DFT results

formula & case & theory & remark & ¹H isotropic hyperfine parameter a [MHz] & smallest-magnitude eigenvalue of the ¹H hyperfine matrix [MHz] & ¹H hyperfine coupling tensor principal component (intermediate in magnitude) [MHz] & largest-magnitude principal value of the ¹H hyperfine tensor [MHz] \\
\hline
amorphous Ga-Zn-O with Ga:Zn = 5:1 & H atom (neighbours Zn at 1.74 Å (which has 4 O), Ga at 2.03 Å (3 O); nearest O at 2.48 and 2.61 Å; H at 1.82 Å) with the most spin in its sphere at an O vacancy holding two H (charge +1; as two H on metals; the missing O was bonded to 2 Ga and 1 Zn; nearest metals Ga at 1.8 Å, Ga at 2.2 Å, Zn at 2.3 Å, Ga at 2.9 Å and Ga at 3.2 Å) & HSE06 on r2SCAN geometries & a learned potential made the glass; the structure isn't a minimum in HSE06; this form is never the stable one in HSE06 & 997 & 994 & 998 & 1000 \\
In-Ga-Zn oxide (amorphous, 3:1:1 metal atomic ratio) & H atom (neighbours Zn at 1.66 Å (which has 4 O), In at 2.15 Å (5 O), In at 2.36 Å (5 O); nearest O at 2.42 and 2.47 Å) at an O vacancy with one H 2.9 Å away (charge 0; as H on metal; the missing O was bonded to 2 In, 1 Ga and 1 Zn; the metals nearest to the vacant site are Ga at 1.6 Å, In at 2.2 Å, In at 2.3 Å, Zn at 2.4 Å and Ga at 3.2 Å) & r²SCAN & not checked against measurements; a learned potential made the glass; the structure isn't a minimum in HSE06; it may ionize in a larger cell; this form is never the stable one in HSE06 & 60.3 & 58.8 & 59.2 & 63.0 \\
In-Ga-Zn oxide (amorphous, 3:1:2 metal atomic ratio) & H atom (neighbours In at 1.79 Å (which has 4 O), Zn at 2.12 Å (4 O); nearest O at 2.37 and 2.58 Å) at an O vacancy with one H 2.7 Å away (charge 0; as H on metal; the missing O was bonded to 1 In, 1 Ga and 2 Zn; the metals nearest to the vacant site are Ga at 1.7 Å, In at 2.0 Å, Zn at 2.8 Å, Zn at 3.0 Å and Zn at 3.0 Å) & HSE06 on r2SCAN geometries & not checked against measurements; a learned potential made the glass; it may ionize in a larger cell; this form is never the stable one in HSE06 & 96 & 95.0 & 95.0 & 98.0 \\
amorphous Ga-Zn-O with Ga:Zn = 2:1 & H atom (neighbours Ga at 1.58 Å (which has 3 O); nearest O at 2.79 and 2.84 Å) at an O vacancy holding one H (charge 0; as H on metal; the missing O was bonded to 3 Ga; nearest metals Ga at 2.2 Å, Ga at 2.3 Å, Ga at 2.4 Å, Ga at 2.7 Å and Zn at 3.0 Å) & LAK on r2SCAN geometries & not checked against measurements; a learned potential made the glass; this form is never the stable one in HSE06 & 38.3 & 35.1 & 36.9 & 42.9 \\
In-Ga-Zn oxide (amorphous, 2:3:1 metal atomic ratio) & H atom (neighbours Zn at 1.73 Å (which has 4 O), In at 1.84 Å (5 O); nearest O at 2.42 and 2.50 Å) at an O vacancy with one H 2.3 Å away (charge 0; as H on metal; the missing O was bonded to 2 In and 1 Ga; the metals nearest to the vacant site are Ga at 1.6 Å, In at 1.9 Å, In at 3.3 Å, In at 3.4 Å and Ga at 3.6 Å) & r²SCAN & not checked against measurements; a learned potential made the glass; this form is never the stable one in HSE06 & 42.7 & 39.9 & 40.8 & 47.5 \\
amorphous Ga2O3 & H atom (neighbours Ga at 1.66 Å (which has 4 O), Ga at 2.15 Å (4 O); nearest O at 2.47 and 2.52 Å) at an O vacancy holding one H (charge 0; as H on metal; the missing O was bonded to 3 Ga; nearest metals Ga at 2.0 Å, Ga at 2.1 Å, Ga at 2.1 Å, Ga at 3.0 Å and Ga at 3.2 Å) & HSE06 on r2SCAN geometries & not checked against measurements; a learned potential made the glass; this form is never the stable one in HSE06 & 3.4 & 2.0 & 2.3 & 6.1 \\